Simulation summary

We ran LDA on ordered BeBr0.5Cl1.5 in Cm, No. 8 (remark: doubtful: it includes the strain energy of another functional's geometry) and found that its mixing energy relative to BeBr2 and BeCl2 in the Ibam structure is 2.206 meV atom⁻¹.